When Bi4CdPd3Sr2 [P-4m2, no. 115] is calculated with DFT-HSE06, the calculated Eg is 0.00 eV.